Simulation summary

Ni$_2$Te (P6$_3$/mmc, #194) / r2SCAN / lowest zone-centre optic mode frequency (negative when imaginary): 82.87 1/cm
NaIn3P2Te2 (P-4m2) / HISS / lowest zone-centre optic mode frequency (negative when imaginary): 29.47 1/cm